We ran r²SCAN + Boltzmann transport with a constant relaxation time on HfTe3 (P21/m) (r2SCAN structure, axes b < a < c) (remark: this method missed its lab check on Hall coefficients for a constant mean free path; without dispersion, so weakly bound layers or chains may lie too far apart; so anisotropic that a polycrystal's value can lie far from the mean; numerically unsure, as it hardly conducts in one direction) and found that its orientation-averaged normal Hall coefficient at 295 K (low field, negative for n-type conduction) is -8.37 ×10⁻¹⁰ m³/C.